{"compound": "Mg3In2Sn", "space_group": "P4/mmm", "method": "DFT (r2SCAN)", "imaginary part of the interband dielectric function at 0.5 eV": 49, "imaginary part of the interband dielectric function at 0.75 eV": 24, "imaginary part of the interband dielectric function at 1 eV": 28, "imaginary part of the interband dielectric function at 1.25 eV": 23, "imaginary part of the interband dielectric function at 1.5 eV": 11, "imaginary part of the interband dielectric function at 2 eV": 38}
{"compound": "La2MgIn8 intermetallic", "space_group": "P4/mmm, #123", "method": "DFT (r2SCAN)", "imaginary part of the interband dielectric function at 3 eV": 8.6, "imaginary part of the interband dielectric function at 5 eV": 6.1}
{"compound": "Y2Ni2Zn intermetallic", "space_group": "Immm, #71", "method": "DFT (r2SCAN)", "imaginary part of the interband dielectric function at 3 eV": 13, "imaginary part of the interband dielectric function at 5 eV": 4.7}
{"compound": "La5Ni5Cu2 intermetallic", "space_group": "C2/m, #12", "method": "DFT (r2SCAN)", "imaginary part of the interband dielectric function at 0.5 eV": 93, "imaginary part of the interband dielectric function at 0.75 eV": 44, "imaginary part of the interband dielectric function at 1 eV": 28, "imaginary part of the interband dielectric function at 1.25 eV": 26, "imaginary part of the interband dielectric function at 1.5 eV": 26, "imaginary part of the interband dielectric function at 2 eV": 22}
{"compound": "molybdenum aluminum silicide (Mo2AlSi3)", "space_group": "P4mm, #99", "method": "DFT (r2SCAN)", "imaginary part of the interband dielectric function at 3 eV": 17, "imaginary part of the interband dielectric function at 5 eV": 20}
{"compound": "La4Sn5Si2", "space_group": "P2/m", "method": "DFT (r2SCAN)", "imaginary part of the interband dielectric function at 0.5 eV": 87, "imaginary part of the interband dielectric function at 0.75 eV": 53, "imaginary part of the interband dielectric function at 1 eV": 40, "imaginary part of the interband dielectric function at 1.25 eV": 30, "imaginary part of the interband dielectric function at 1.5 eV": 24, "imaginary part of the interband dielectric function at 2 eV": 18}
{"compound": "Sc6RuGa5", "space_group": "Cmmm", "method": "DFT (r2SCAN)", "imaginary part of the interband dielectric function at 0.5 eV": 32, "imaginary part of the interband dielectric function at 0.75 eV": 32, "imaginary part of the interband dielectric function at 1 eV": 30, "imaginary part of the interband dielectric function at 1.25 eV": 39, "imaginary part of the interband dielectric function at 1.5 eV": 36, "imaginary part of the interband dielectric function at 2 eV": 24}
{"compound": "VFeIr2 intermetallic", "space_group": "P4/mmm, #123", "method": "DFT (r2SCAN)", "imaginary part of the interband dielectric function at 3 eV": 30, "imaginary part of the interband dielectric function at 5 eV": 9.2}